Computed values

BaPdAgZn (space group R3m) by DFT (PBEsol) (remark: without LO-TO splitting) => maximum zone-center phonon frequency (no LO-TO splitting) 185 cm^-1
trigonal In7Sn2 (space group P-31m) by DFT (PBEsol) => DOS within ~0.4 eV of EF 0.497 states/eV per atom
Ag3VS3Se (space group R3m), Mg substituting for Ag, 1 in 12 by RS-DDH => theoretical largest spacing between adjacent energy levels near the Fermi level 1.772 eV, theoretical ε(lowest unoccupied) − ε(highest occupied) 1.772 eV, net μ_spin per cell 1 μB, maximum site-projected spin moment 0.985 μB
tetragonal LaRhGa (space group P4/nmm), neutral Rh-on-La antisite defect (Rh_{La}), 24-atom cell, from the pure elements by r2SCAN meta-GGA => formation enthalpy 2.43 eV
Mg14NiSn (space group P-6m2), neutral Ni-on-Mg antisite (next to 10 Mg, 1 Ni and 1 Sn), 32-atom cell by DFT (PBEsol) => DOS within ~0.4 eV of EF 0.394 states/eV per atom
tetragonal SrMnSb2 (space group P4/nmm), (101) surface, 12.2 Å film by MACE-MPA-0 (machine-learned potential) (remark: not the ground state) => specific surface energy 0.48 J m⁻²
orthorhombic YZr5Zn6 (space group Immm) by HSE06 hybrid DFT => theoretical E_gap 0.00 eV
orthorhombic Ti8Cd2CuAg (space group Pmm2) by EV93 => DOS within ~0.4 eV of EF 0.947 states/eV per atom
rhombohedral Sc4Ni2ZnGa (space group R-3m), (10-10) surface, 3.9 Å film by r2SCAN meta-GGA => WF 3.31 eV
Hf3Zr2S2Se8, P at the Se position (P_{Se}) (site 4 of 8) in a sheet, 6.25% P by EV93 => WF 5.59 eV
rhombohedral Ti3Ta2Al2C3 (space group R-3m), neutral Ti-site vacancy (V_{Ti}) (3-fold site), 40-atom cell by HSE06 hybrid DFT => DOS within ~0.4 eV of EF 0.325 states/eV per atom
Ti2GaN (space group P63/mmc), Sb substituting for Ga, 1 in 8 by HSE06 hybrid DFT => substitution energy 0.67 eV
τ4-FeAl3Si2 (space group Pbcn), Zn at the Si position (Zn_{Si}), 1 in 8 by DFT (PBEsol) (remark: doubtful: the average over energy may be far from the value at the Fermi level itself, and can even change the other way) => DOS within ~0.4 eV of EF 0.311 states/eV per atom
rhombohedral CsBiSSe (space group R3m) by r2SCAN meta-GGA => theoretical E_gap 1.48 eV
tetragonal digallium pentatelluride (space group I4/m), Cl at the Ga position (Cl_{Ga}), 1 in 8 by DFT (PBEsol) => unit-cell edge length a 7.852 Å, lattice parameter c 6.908 Å, mean distance between the dopant and its 4 nearest neighbours 3.094 Å, relative change in volume per atom 0.768 %
orthorhombic Cu2BSe3 (space group Cmc2_1) by r2SCAN meta-GGA => E_form -0.20 eV/atom
tetragonal CdHg2ZnS4 (space group I-42m) by r²SCAN+SOC => hole conductivity effective mass (directional harmonic mean) 0.229 mₑ
rhombohedral Mg3Zn5O8 (space group R3m), neutral O-site vacancy (V_{O}) (site 3 of 8), 48-atom cell by optB86b-vdW => theoretical ε(lowest unoccupied) − ε(highest occupied) 0.053 eV
tetragonal Zr2PdS4 (space group I4_1/amd), neutral interstitial S (S_{i}), 28-atom cell, from the pure elements by DFT-LDA (remark: doubtful: it includes the strain energy of another functional's geometry) => formation enthalpy 0.06 eV
inverse perovskite Ba3PbO by r2SCAN meta-GGA => bulk modulus 39 GPa
trigonal Cd5HgSeTe5 (space group P3m1), Zn at the Hg position (Zn_{Hg}), 1 in 4 by DD-RSH-CAM => theoretical largest spacing between adjacent energy levels near the Fermi level 1.262 eV, theoretical ε(lowest unoccupied) − ε(highest occupied) 1.262 eV
monoclinic Mg4TeSeCl4 (space group C2/m) by DFT-LDA => E_form -1.69 eV/atom
trigonal Co3Ni3Cu4 (space group P3m1), Ir at the Co position (Ir_{Co}) (next to 9 Co and 3 Cu), 16.7% Ir by r2SCAN meta-GGA => DOS within ~0.4 eV of EF 0.740 states/eV per atom, net μ_spin per cell 13.12 μB, maximum site-projected spin moment 2.003 μB
YB2C (space group Pbam) by r2SCAN meta-GGA => DOS within ~0.4 eV of EF 0.193 states/eV per atom
tetragonal Ca2YZn3 (space group P4/mmm), (110) surface, 5.0 Å film by r2SCAN meta-GGA => specific surface energy 0.84 J m⁻²
orthorhombic ZrCoSi (space group Pnma), Al at the Si position (Al_{Si}), 1 in 8 by DFT-LDA (remark: doubtful: it includes the strain energy of another functional's geometry) => substitution energy 1.41 eV
tetragonal LaRhPdSbAs (space group P4/nmm) by HSE12 => theoretical E_gap 0.00 eV
trigonal La3AlGa4SnO14 (space group P3) by r2SCAN meta-GGA => hole conductivity effective mass (directional harmonic mean) 3.625 mₑ, ΔH_mix relative to La3Ga5SnO14 (P321) and La3Al5SnO14 (P321) -1.061 meV atom⁻¹
orthorhombic Ru4IrPtNi2Al8 (space group Fmm2) by r2SCAN meta-GGA => E_form -0.86 eV/atom
tetragonal YCu4Zn2 (space group I4/mmm), (100) surface, 12.7 Å film by r²SCAN+SOC => WF 4.15 eV
trigonal Mg3La3AuIn2 (space group P31m), neutral Mg-on-In antisite defect (Mg_{In}), 27-atom cell, from the pure elements by PET-OMAD-S (machine-learned potential) => formation enthalpy 1.24 eV
orthorhombic InGa3As2Sb2 (space group Cmm2) by DFT (PBEsol) => E_form -0.16 eV/atom